With DFT-PBEsol, we obtain for Li₉B₃Sb₂ in Immm a formation energy of -0.35 eV atom⁻¹.
Calculations on LaIrSi₂ in Cmcm with DFT-r2SCAN yield a formation energy of -1.01 eV atom⁻¹.
With r2SCAN+rVV10, we obtain for Lu2H5 in R-3m a formation energy of -0.71 eV atom⁻¹.
Calculations on Li₂OsP₂ in P4/mbm with DFT-r2SCAN yield a formation energy of -0.63 eV atom⁻¹.
Calculations on Mn₂FeCoNi in Cmcm with DFT-r2SCAN yield a formation energy of -0.16 eV atom⁻¹.
Calculations on Zr₃ZnC in Pm3̄m with DFT-PBEsol yield a formation energy of -0.46 eV atom⁻¹.
With DFT-r2SCAN, we obtain for DySbOSe₂ in Pmn2₁ a formation energy of -1.85 eV atom⁻¹.
With r2SCAN+rVV10, we obtain for Sr₂CoH₆I in R3̄m a formation energy of -0.78 eV atom⁻¹.
With DFT-r2SCAN, we obtain for LiSc2O3 in Cmmm a formation energy of -3.21 eV atom⁻¹.
With DFT-r2SCAN, we obtain for MgGa₂Ge₂O₈ in P2₁/c a formation energy of -2.06 eV atom⁻¹.
With r2SCAN+rVV10, we obtain for B₂S₃ in P6̄c2 a formation energy of -0.45 eV atom⁻¹. Measurements on B2S3 (phase not stated) find a formation enthalpy of -252.4 kJ/mol, or -0.5232 eV/atom (298 K).
With DFT-r2SCAN, we obtain for SrZn(CN2)2 in Cmc21 a formation energy of -0.57 eV atom⁻¹.
With DFT-r2SCAN, we obtain for RaPd2Ge in Pmmn a formation energy of -0.65 eV atom⁻¹.
With DFT-r2SCAN, we obtain for Th₂RhAu in Amm2 a formation energy of -0.82 eV atom⁻¹.
With r2SCAN+rVV10, we obtain for Rh₂Ge₃Te₃ in R3̄ a formation energy of -0.39 eV atom⁻¹.
Calculations on ScTeCl in Pmmn with r2SCAN+rVV10 yield a formation energy of -1.87 eV atom⁻¹.
With r2SCAN+rVV10, we obtain for SnI₂Cl₆ in P1̄ a formation energy of -0.72 eV atom⁻¹.
Calculations on Os2GaP in P21 (no spin) with DFT-r2SCAN yield a formation energy of -0.13 eV atom⁻¹.
Calculations on Zr₄RhCu in P4/nbm with DFT-r2SCAN yield a formation energy of -0.38 eV atom⁻¹.
With DFT-r2SCAN, we obtain for InGaSiO4 in P63 (no spin) a formation energy of -2.16 eV atom⁻¹.
With DFT-r2SCAN, we obtain for YCo2B2 in I4/mmm a formation energy of -0.53 eV atom⁻¹.
With HSE06+D3, we obtain for rock-salt KH a formation energy of -0.31 eV atom⁻¹. Measurements on it find a formation enthalpy of -57.8 kJ/mol (298 K, standard heat of formation).
With DFT-r2SCAN, we obtain for ScS in P6₃/mmc a formation energy of -2.13 eV atom⁻¹. Experimentally, ScS (NaCl type, Fm-3m) has a formation enthalpy of -413 kJ/mol (298 K).
Calculations on Rh₃TlBi₂ in P6/mmm with r2SCAN+rVV10 yield a formation energy of -0.08 eV atom⁻¹.